First-principles data

Formula & Space group & Method & Electronic density of states near the Fermi level (within about 0.4 eV) [states/eV per atom] \\
\hline
Ca2Ag4ZnGa3 & P-4m2 & HSE06 hybrid DFT & 0.387 \\